Formula & Space group & Method & Result \\
\hline
C₄H₆NiS₆ & P2₁/c, #14 & r2SCAN+rVV10 shifted to the HSE06 gap & static index of refraction (electronic only) 2.18; electronic contribution to the dielectric constant 4.76; optical constant n at 589 nm 2.61; birefringence in the long-wavelength limit 0.545; Δn(589 nm) 1.155; lowest photon energy with direct absorption coefficient α_dir ≥ 1 μm⁻¹ 2.01 eV \\
Cs₂HfSe₃ & Cmcm, #63 & r2SCAN+rVV10 & computed E_g^dir (with SOC) 1.86 eV \\